GaSb3Ti2 (P-4m2) by r²SCAN → shear modulus 73 GPa, Young's modulus 175 GPa
Ba5Mg4Ag4 (I4/m) by r²SCAN → volume 32.7 Å³/atom
O11Sr4V4 (Cmmm) by derived from displacements and Berry phases for the dielectric response (r2SCAN+U) → lowest polar vibration 85 cm⁻¹
SnV8 (I4/mmm) by the Boltzmann equation for a metal (r2SCAN, scaled by Ziman's formula, with PBEsol's spin-orbit correction) → phonon-limited resistivity at 77 K by Ziman's formula in r2SCAN, with any correction for spin-orbit coupling 10.30 μΩ cm
ordered ZnSiSb0.5As1.5 (C2) by Boltzmann equation in r2SCAN → share of the lattice thermal conductivity that is tunnelling between modes at 300 K by the Boltzmann equation in r2SCAN 0.42 %, ratio of the best direction's lattice thermal conductivity to the worst's at 300 K by the Boltzmann equation in r2SCAN 1.11, lattice thermal conductivity in its worst direction at 300 K by the Boltzmann equation in r2SCAN 15.78 W/(m K), mean width of the phonons, as a share of their frequency, at 300 K by the Boltzmann equation in r2SCAN 0.54 %, mean lattice thermal conductivity at 300 K by the Boltzmann equation in r2SCAN 16.55 W/(m K)
CoHoSn (Pnma) by r²SCAN (remark: 4f moments left out) → magnetisation 0.00 T, size of the spin polarisation at Fermi level 0.00 %, lead of parallel spins over the best other order -62 meV per magnetic atom
CaCrLaO6Ti (Pc) by r²SCAN → calculated band gap 1.83 eV
chalcopyrite CuGaSe2 (I-42d) by HSE → calculated band gap 1.36 eV; vs observed: band gap = 1.68 eV (chalcopyrite)